According to DFT-PBEsol, the (100) surface of RuAl2 [Fddd] (3.5 Å film) has a specific surface energy of 2.38 J m⁻². According to DFT (r2SCAN), the (0 0 1) surface of As2Cd [P2_1/c] (12.3 Å film) has a specific surface energy of 0.47 J m⁻².